DFT results

We ran PBEsol on D023 zirconium trialuminide in I4/mmm, no. 139 (+1% biaxial strain in the (001) plane) and found that its strain along the (001) plane normal is -0.442 %.

We ran PBEsol on defect chalcopyrite CdAl2Se4 in I-4 (+0.8% biaxial strain in the (001) plane) and found that its strain along the (001) plane normal is -0.955 %.

We ran PBEsol on calcium lanthanum sulfide in I$\bar{4}$2d, no. 122 (-1% biaxial strain in the (001) plane) and found that its strain along the (001) plane normal is 0.680 %.

We ran PBEsol on CaFeF$_{4}$ in I4/mcm, no. 140 (+2.4% biaxial strain in the (001) plane) and found that its strain along the (001) plane normal is -2.382 %.

We ran PBEsol on LiCuIn$_{2}$Se$_{4}$ in I$\bar{4}$, no. 82 (-1.5% biaxial strain in the (001) plane) and found that its strain along the (001) plane normal is 1.870 %.

When ordered Ba$_{0.5}$Ca$_{0.5}$Hf$_{0.5}$Ti$_{0.5}$O$_{3}$ in I$\bar{4}$, no. 82 (-1.5% biaxial strain in the (001) plane) is calculated with LDA, the strain along the (001) plane normal is 1.036 %.

When AgTlI$_{2}$ in I4/mcm, no. 140 (+1% biaxial strain in the (001) plane) is calculated with PBEsol, the strain along the (001) plane normal is -0.928 %.

We ran PBE on rubidium tetrachloropalladate in P4/mmm, no. 123 (+1.6% biaxial strain in the (001) plane) and found that its strain along the (001) plane normal is -1.058 %.